| Formula | Space group | Functional | Result |
|---|---|---|---|
| In2BiP | I-42d | Boltzmann equation in r²SCAN+rVV10 | fraction of the phonon thermal conductivity carried by interband tunneling at 300 K (r2SCAN BTE) 1.32 %; ⟨Γ/ω⟩ (phonon BTE, r2SCAN, 300 K) 0.84 % |
| CuLi₂Sb | F4̄3m, #216 | Boltzmann equation in r²SCAN | fraction of the phonon thermal conductivity carried by interband tunneling at 300 K (r2SCAN BTE) 5.95 %; lattice thermal conductivity anisotropy ratio κ_max/κ_min at 300 K (BTE, r2SCAN) 1.00; lowest directional κL at 300 K (r2SCAN, phonon BTE) 3.88 W/(m·K); ⟨Γ/ω⟩ (phonon BTE, r2SCAN, 300 K) 3.16 %; Tr(κL)/3 (r2SCAN, T = 300 K) 3.88 W/(m·K) |
| Bi₂CaSe₄ | R3̄m, #166 | Boltzmann equation in r²SCAN+rVV10 | fraction of the phonon thermal conductivity carried by interband tunneling at 300 K (r2SCAN BTE) 6.01 %; lattice thermal conductivity anisotropy ratio κ_max/κ_min at 300 K (BTE, r2SCAN) 3.43; lowest directional κL at 300 K (r2SCAN, phonon BTE) 0.92 W/(m·K); ⟨Γ/ω⟩ (phonon BTE, r2SCAN, 300 K) 2.33 %; average lattice thermal conductivity at 300 K from the Boltzmann transport equation with r2SCAN 2.40 W/(m·K) |
| In₂O₅P | P1̄, #2 | Boltzmann equation in r²SCAN | fraction of the phonon thermal conductivity carried by interband tunneling at 300 K (r2SCAN BTE) 7.21 %; lattice thermal conductivity anisotropy ratio κ_max/κ_min at 300 K (BTE, r2SCAN) 1.67; κ_lat along the lowest-conductivity axis (T = 300 K, r²SCAN) 2.95 W/(m·K); ⟨Γ/ω⟩ (phonon BTE, r2SCAN, 300 K) 2.12 %; average lattice thermal conductivity at 300 K from the Boltzmann transport equation with r2SCAN 3.80 W/(m·K) |
| AlIn₂N₃ | Cmc2₁, #36 | Boltzmann equation in r²SCAN | fraction of the phonon thermal conductivity carried by interband tunneling at 300 K (r2SCAN BTE) 0.00 %; lattice thermal conductivity anisotropy ratio κ_max/κ_min at 300 K (BTE, r2SCAN) 1.17; lowest directional κL at 300 K (r2SCAN, phonon BTE) 44.94 W/(m·K); ⟨Γ/ω⟩ (phonon BTE, r2SCAN, 300 K) 0.40 %; Tr(κL)/3 (r2SCAN, T = 300 K) 49.53 W/(m·K) |
| AlKTe₂ | I4/mcm, #140 | Boltzmann equation in r²SCAN | fraction of the phonon thermal conductivity carried by interband tunneling at 300 K (r2SCAN BTE) 4.74 %; lattice thermal conductivity anisotropy ratio κ_max/κ_min at 300 K (BTE, r2SCAN) 4.65; κ_lat along the lowest-conductivity axis (T = 300 K, r²SCAN) 0.84 W/(m·K); ⟨Γ/ω⟩ (phonon BTE, r2SCAN, 300 K) 1.93 %; average lattice thermal conductivity at 300 K from the Boltzmann transport equation with r2SCAN 1.86 W/(m·K) |
| Sn₂TiO₆ | P4₂/mnm, #136 | Boltzmann equation in r²SCAN | fraction of the phonon thermal conductivity carried by interband tunneling at 300 K (r2SCAN BTE) 2.84 %; lattice thermal conductivity anisotropy ratio κ_max/κ_min at 300 K (BTE, r2SCAN) 1.19; lowest directional κL at 300 K (r2SCAN, phonon BTE) 17.65 W/(m·K); mean phonon Γ/ω (r2SCAN, 300 K) 1.4 %; Tr(κL)/3 (r2SCAN, T = 300 K) 18.79 W/(m·K) |
| tribarium silicate (Ba₃SiO₅) | I4/mcm, #140 | Boltzmann equation in r²SCAN | fraction of the phonon thermal conductivity carried by interband tunneling at 300 K (r2SCAN BTE) 29.00 %; lattice thermal conductivity anisotropy ratio κ_max/κ_min at 300 K (BTE, r2SCAN) 1.08; lowest directional κL at 300 K (r2SCAN, phonon BTE) 1.30 W/(m·K); ⟨Γ/ω⟩ (phonon BTE, r2SCAN, 300 K) 6.11 %; Tr(κL)/3 (r2SCAN, T = 300 K) 1.37 W/(m·K) |
| Cu2MgSiSe4 | Pmn21 | Boltzmann equation in r²SCAN | fraction of the phonon thermal conductivity carried by interband tunneling at 300 K (r2SCAN BTE) 3.62 %; lattice thermal conductivity anisotropy ratio κ_max/κ_min at 300 K (BTE, r2SCAN) 1.21; κ_lat along the lowest-conductivity axis (T = 300 K, r²SCAN) 3.07 W/(m·K); ⟨Γ/ω⟩ (phonon BTE, r2SCAN, 300 K) 2.34 %; average lattice thermal conductivity at 300 K from the Boltzmann transport equation with r2SCAN 3.50 W/(m·K) |
| BaSr₂OsO₈ | P2/m, #10 | Boltzmann equation in r²SCAN | fraction of the phonon thermal conductivity carried by interband tunneling at 300 K (r2SCAN BTE) 8.00 %; lattice thermal conductivity anisotropy ratio κ_max/κ_min at 300 K (BTE, r2SCAN) 1.49; lowest directional κL at 300 K (r2SCAN, phonon BTE) 2.34 W/(m·K); ⟨Γ/ω⟩ (phonon BTE, r2SCAN, 300 K) 2.50 %; Tr(κL)/3 (r2SCAN, T = 300 K) 2.83 W/(m·K) |
| BaCaSn | Pnma | Boltzmann equation in r²SCAN+rVV10 | fraction of the phonon thermal conductivity carried by interband tunneling at 300 K (r2SCAN BTE) 4.22 %; lattice thermal conductivity anisotropy ratio κ_max/κ_min at 300 K (BTE, r2SCAN) 1.21; lowest directional κL at 300 K (r2SCAN, phonon BTE) 1.63 W/(m·K); ⟨Γ/ω⟩ (phonon BTE, r2SCAN, 300 K) 1.28 %; average lattice thermal conductivity at 300 K from the Boltzmann transport equation with r2SCAN 1.76 W/(m·K) |
| wurtz-stannite CdCu₂SiS₄ | - | Boltzmann equation in r²SCAN | fraction of the phonon thermal conductivity carried by interband tunneling at 300 K (r2SCAN BTE) 3.34 %; lattice thermal conductivity anisotropy ratio κ_max/κ_min at 300 K (BTE, r2SCAN) 1.30; lowest directional κL at 300 K (r2SCAN, phonon BTE) 3.34 W/(m·K); ⟨Γ/ω⟩ (phonon BTE, r2SCAN, 300 K) 2.96 %; Tr(κL)/3 (r2SCAN, T = 300 K) 4 W/(m·K) |
| In₃AsSe₃ | Cm, #8 | Boltzmann equation in r²SCAN+rVV10 | fraction of the phonon thermal conductivity carried by interband tunneling at 300 K (r2SCAN BTE) 2.99 %; lattice thermal conductivity anisotropy ratio κ_max/κ_min at 300 K (BTE, r2SCAN) 2.35; lowest directional κL at 300 K (r2SCAN, phonon BTE) 1.47 W/(m·K); ⟨Γ/ω⟩ (phonon BTE, r2SCAN, 300 K) 1.90 %; mean phonon thermal conductivity κph at 300 K calculated using r2SCAN with van der Waals corrections 2.32 W/(m·K) |
| ZnMgTe₂ | P4̄m2, #115 | Boltzmann equation in r²SCAN+rVV10 | fraction of the phonon thermal conductivity carried by interband tunneling at 300 K (r2SCAN BTE) 0.38 %; lattice thermal conductivity anisotropy ratio κ_max/κ_min at 300 K (BTE, r2SCAN) 1.17; lowest directional κL at 300 K (r2SCAN, phonon BTE) 10.64 W/(m·K); ⟨Γ/ω⟩ (phonon BTE, r2SCAN, 300 K) 0.93 %; average lattice thermal conductivity at 300 K from the Boltzmann transport equation with r2SCAN 11.81 W/(m·K) |
| SnK | I4₁/acd, #142 | Boltzmann equation in r²SCAN | fraction of the phonon thermal conductivity carried by interband tunneling at 300 K (r2SCAN BTE) 29.71 %; lattice thermal conductivity anisotropy ratio κ_max/κ_min at 300 K (BTE, r2SCAN) 1.14; lowest directional κL at 300 K (r2SCAN, phonon BTE) 0.35 W/(m·K); ⟨Γ/ω⟩ (phonon BTE, r2SCAN, 300 K) 5.47 %; average lattice thermal conductivity at 300 K from the Boltzmann transport equation with r2SCAN 0.38 W/(m·K) |
| Li2MgO2 | P-3m1 | Boltzmann equation in r²SCAN | fraction of the phonon thermal conductivity carried by interband tunneling at 300 K (r2SCAN BTE) 2.32 %; lattice thermal conductivity anisotropy ratio κ_max/κ_min at 300 K (BTE, r2SCAN) 1.55; lowest directional κL at 300 K (r2SCAN, phonon BTE) 12.67 W/(m·K); ⟨Γ/ω⟩ (phonon BTE, r2SCAN, 300 K) 1.38 %; Tr(κL)/3 (r2SCAN, T = 300 K) 17.31 W/(m·K) |
| GaScO₃ | P6₃cm, #185 | Boltzmann equation in r²SCAN | fraction of the phonon thermal conductivity carried by interband tunneling at 300 K (r2SCAN BTE) 6.24 %; lattice thermal conductivity anisotropy ratio κ_max/κ_min at 300 K (BTE, r2SCAN) 1.04; lowest directional κL at 300 K (r2SCAN, phonon BTE) 12.78 W/(m·K); ⟨Γ/ω⟩ (phonon BTE, r2SCAN, 300 K) 1.74 %; Tr(κL)/3 (r2SCAN, T = 300 K) 12.9 W/(m·K) |
| ZnMg₂Se₂S | Cmc2₁, #36 | Boltzmann equation in r²SCAN | fraction of the phonon thermal conductivity carried by interband tunneling at 300 K (r2SCAN BTE) 1.27 %; r2SCAN anisotropy ratio (max/min) of the lattice thermal conductivity κL at 300 K 1.13; κ_lat along the lowest-conductivity axis (T = 300 K, r²SCAN) 9.84 W/(m·K); mean phonon Γ/ω (r2SCAN, 300 K) 1.1 %; average lattice thermal conductivity at 300 K from the Boltzmann transport equation with r2SCAN 10.61 W/(m·K) |
| InSiSb | Imm2, #44 | Boltzmann equation in r²SCAN+rVV10 | fraction of the phonon thermal conductivity carried by interband tunneling at 300 K (r2SCAN BTE) 0.40 %; ⟨Γ/ω⟩ (phonon BTE, r2SCAN, 300 K) 0.70 % |
| orthorhombic lanthanum scandate | Pnma, #62 | Boltzmann equation in r²SCAN | fraction of the phonon thermal conductivity carried by interband tunneling at 300 K (r2SCAN BTE) 8.00 %; lattice thermal conductivity anisotropy ratio κ_max/κ_min at 300 K (BTE, r2SCAN) 1.17; lowest directional κL at 300 K (r2SCAN, phonon BTE) 4.71 W/(m·K); ⟨Γ/ω⟩ (phonon BTE, r2SCAN, 300 K) 2.60 %; Tr(κL)/3 (r2SCAN, T = 300 K) 5.15 W/(m·K) |
| CaGa2As2 | P2/m | Boltzmann equation in r²SCAN | fraction of the phonon thermal conductivity carried by interband tunneling at 300 K (r2SCAN BTE) 5.81 %; lattice thermal conductivity anisotropy ratio κ_max/κ_min at 300 K (BTE, r2SCAN) 1.73; lowest directional κL at 300 K (r2SCAN, phonon BTE) 3.34 W/(m·K); ⟨Γ/ω⟩ (phonon BTE, r2SCAN, 300 K) 1.12 %; average lattice thermal conductivity at 300 K from the Boltzmann transport equation with r2SCAN 4.53 W/(m·K) |
| magnesium germanium arsenide (MgGeAs₂) | I4̄2d, #122 | Boltzmann equation in r²SCAN | fraction of the phonon thermal conductivity carried by interband tunneling at 300 K (r2SCAN BTE) 0.97 %; lattice thermal conductivity anisotropy ratio κ_max/κ_min at 300 K (BTE, r2SCAN) 1.12; κ_lat along the lowest-conductivity axis (T = 300 K, r²SCAN) 15.2 W/(m·K); ⟨Γ/ω⟩ (phonon BTE, r2SCAN, 300 K) 0.60 %; average lattice thermal conductivity at 300 K from the Boltzmann transport equation with r2SCAN 15.85 W/(m·K) |
| AlIn₃As₄ | P4̄3m, #215 | Boltzmann equation in r²SCAN | fraction of the phonon thermal conductivity carried by interband tunneling at 300 K (r2SCAN BTE) 0.84 %; lattice thermal conductivity anisotropy ratio κ_max/κ_min at 300 K (BTE, r2SCAN) 1.00; lowest directional κL at 300 K (r2SCAN, phonon BTE) 17.45 W/(m·K); ⟨Γ/ω⟩ (phonon BTE, r2SCAN, 300 K) 0.58 %; Tr(κL)/3 (r2SCAN, T = 300 K) 17.45 W/(m·K) |
| LaCN₂Cl | P2₁/m, #11 | Boltzmann equation in r²SCAN | fraction of the phonon thermal conductivity carried by interband tunneling at 300 K (r2SCAN BTE) 5.37 %; lattice thermal conductivity anisotropy ratio κ_max/κ_min at 300 K (BTE, r2SCAN) 1.53; lowest directional κL at 300 K (r2SCAN, phonon BTE) 2.76 W/(m·K); ⟨Γ/ω⟩ (phonon BTE, r2SCAN, 300 K) 1.98 %; average lattice thermal conductivity at 300 K from the Boltzmann transport equation with r2SCAN 3.67 W/(m·K); average lattice thermal conductivity at 300 K for a grain size of 20 nm (r2SCAN) 1.93 W/(m·K) |